## Y3Ga8Al3 (space group Immm, no. 71)
r2SCAN meta-GGA results
ε″ (interband, 0.5 eV): 110
ε″ (interband, 0.75 eV): 77
ε″ (interband, 1 eV): 63
ε″ (interband, 1.25 eV): 50
ε″ (interband, 1.5 eV): 41
ε″ (interband, 2 eV): 30

## selenium disulfide (space group C2, no. 5)
GW (G0W0 from r²SCAN) results
calculated band gap: 2.66 eV

## YNiRh (space group Imma, no. 74)
r2SCAN meta-GGA results
second-order elastic constant C44: 58.4 GPa
second-order elastic constant C55: 64.1 GPa
second-order elastic constant C66: 38.8 GPa

## Sc2AgAu2Zn3 (space group P-4m2, no. 115)
r2SCAN meta-GGA results
spectral width of the hyperbolic regime: 0.00 eV
mean imaginary part of the interband dielectric function from 800 to 2500 nm: 36